Calculated properties

crystal, symmetry, functional, orbital-resolved DOS at E_F for Ni 3d (eV⁻¹ per Ni atom), orbital-resolved DOS at E_F for Pt 5d (eV⁻¹ per Pt atom), orbital-resolved DOS at E_F for Zn 3d (eV⁻¹ per Zn atom), orbital-resolved DOS at E_F for Al 3p (eV⁻¹ per Al atom)
AlZnPtNi, #99, r²SCAN, 0.57, 0.28, 0.009, 0.26